Simulation summary

According to r²SCAN on HSE06 geometries, manganese replacing aluminum in wurtzite AlN in P63mc (charge +1, spin 3/2, about Cs symmetry, nucleus: Al with 4 N at 1.87 to 1.94 Å, 3.13 Å from the atom with the most spin) has a quadrupole coupling eQVzz/h of ²⁷Al of 4.66 MHz and a net spin on the atom (in its Voronoi cell) of 0.007 electrons. At the r2SCAN level, oxygen replacing nitrogen complexed with the hydrogen interstitial in beta-Si3N4 in P63/m (on the N site with 3 Si neighbours at a mean 1.73 Å, net spin 1 μB at charge -1 and 0 μB at charge -2, in a metastable form at charge -2) (remark: one charge is never the lowest (negative U); the pair isn't bound at some charges; this method missed its lab check) shows a transition level above valence band (-1/-2) of 4.77 eV and a transition level below conduction band (-1/-2) of 0.22 eV. At the r²SCAN ΔSCF on r²SCAN+rVV10 geometries level, a Cl atom (bonded to O of the surface) of reacted Cl2 (split into Cl (on O) and Cl (on Ga)) on clean β-Ga2O3(010) surface (coverage 0.73 per nm²) (remark: its lab check passed, but had no case like this; the surface is metastable, as it has a lower form; other products may be lower; less sure, as electrons probably drifted into a level that the hole pulls down) shows a core-level Cl 2p3/2 binding energy (from the vacuum level of the adsorbate-free surface, calibrated to one measured line) of 207.28 eV. At the r²SCAN+rVV10 level, a single Pt adatom at an A step (with a square microfacet) of Rh(111) (remark: this method missed its lab check on barriers; the slab's magnetism may be an artefact) shows a hopping barrier on the upper terrace of 0.200 eV, a hopping barrier along the step's foot of 0.666 eV, a barrier for descending the step by a hop, from its upper edge of 0.537 eV, a Ehrlich-Schwoebel barrier by a hop (descent saddle less terrace saddle) of 0.332 eV, a barrier for descending the step by exchange, from its upper edge of 0.397 eV and a Ehrlich-Schwoebel barrier by exchange (descent saddle less terrace saddle) of 0.193 eV. At the PBEsol on HSE06 geometries level, hafnium replacing zirconium complexed with titanium replacing zirconium in m-ZrO2 (charge -2, spin 1, about C1 symmetry, nucleus: O with 2 Zr at 1.98 to 2.06 Å and 1 Ti at 2.15 Å, 2.15 Å from the atom with the most spin) shows an isotropic ¹⁷O hyperfine coupling a of 3.42 MHz, an axial ¹⁷O hyperfine coupling b (A∥ = a + 2b) of 0.52 MHz, a quadrupole coupling eQVzz/h of ¹⁷O of -0.94 MHz and a net spin on the atom (in its Voronoi cell) of 0.038 electrons. According to HSE06, Cu on Zn's site next to S on O's site in wurtzite ZnO in P63mc (charge +2, spin 1/2, about C1 symmetry, nucleus: O with 4 Zn at 1.94 to 1.99 Å, 5.43 Å from the atom with the most spin) has an isotropic ¹⁷O hyperfine coupling a of -5.66 MHz, an axial ¹⁷O hyperfine coupling b (A∥ = a + 2b) of -1.83 MHz, a quadrupole coupling eQVzz/h of ¹⁷O of -0.80 MHz, a field-gradient asymmetry η of 0.37, a net spin on the atom (in its Voronoi cell) of 0.011 electrons and a net s spin on the atom (in its PAW sphere) of 0.001 electrons. According to PBEsol ΔSCF on r²SCAN geometries, lanthanum replacing calcium complexed with a vacancy on the calcium sublattice in CaF2 in Fm-3m (charge -1, atom: F with 3 Ca at 2.24 to 2.25 Å, 2.6 Å from the defect) (remark: such values missed their lab check, which had only other elements) has a core-level F 1s binding-energy shift (relative to the perfect crystal) of -1.14 eV. According to harmonic transition-state theory on r²SCAN+rVV10//rev-vdW-DF2, the elementary step SiHCl3* → SiHCl2* + Cl* on CoSi2(111) (Si termination) with CO pre-adsorbed at 3.6 per nm² (1.12 nm² cell) (remark: the same calculation in rev-vdW-DF2 missed its lab check on clean surfaces' barriers) has a log10 of the forward rate constant in s⁻¹ (200 °C) of -3.0, a log10 of the forward rate constant in s⁻¹ (300 °C) of -0.3, a log10 of the forward rate constant in s⁻¹ (400 °C) of 1.7, a log10 of the backward rate constant in s⁻¹ (300 °C, per site at unit coverages) of -3.6 and a log10 of the reaction probability per collision from the gas (300 °C, if the layer doesn't block it) of -12.3.